Within DFT (r2SCAN), As3 B1 Nb4 in P-6m2, #187 is found to have a formation energy from the elements of -0.6 eV/atom.